First-principles data

ZrPt₂Se₂S₄, isolated sheet by MS2 => CBM depth below vacuum 4.67 eV
CdNiCl₄ in C2/m, monoclinic, isolated sheet, 1-layer slab by DFT-LDA => CBM depth below vacuum 5.65 eV
akimotoite (MgSiO3) in R-3, (11-20) surface, 9.4 Å film by PBE+D3(BJ) => CBM depth below vacuum 2.86 eV
monoclinic HfO₂ (010) surface, film 5.2 angstroms in thickness by RPBE => CBM depth below vacuum 1.89 eV; vs observed: HfO2 (phase not stated): electron affinity 2.5 eV
HgTe in F-43m, (110) surface, 6.9 Å film by HSE06 hybrid DFT => CBM depth below vacuum 3.96 eV; vs observed: HgTe (F-43m): electron affinity 5.5 eV
GeTiO₃ in R3̄, rhombohedral, isolated sheet, 1-layer slab by r2SCAN+rVV10 => CBM depth below vacuum 4.09 eV
pseudobrookite-type MgTi₂O₅ (001) surface, film 5.1 angstroms in thickness by GGA-PBE => CBM depth below vacuum 3.29 eV
NiCuO4 in Imma, (110) surface, 7.9 Å film by r2SCAN meta-GGA (remark: doubtful) => CBM depth below vacuum 6.59 eV
GeSe, isolated sheet by GGA-PBE => CBM depth below vacuum 3.38 eV
beta-Si₃N₄ (0001) surface in P6₃/m, hexagonal, film 5.8 angstroms in thickness by DFT-LDA => CBM depth below vacuum 4.11 eV; vs observed: Si3N4 (amorphous): electron affinity 2.1 eV
ordered Sb₂Se₁.₅Te₁.₅ in P2/m, monoclinic, isolated sheet, 1-layer slab by HSE03 => CBM depth below vacuum 4.72 eV
Ge5Si2C in P3m1, (11-20) surface, 9.4 Å film by GGA-PBE => CBM depth below vacuum 4.35 eV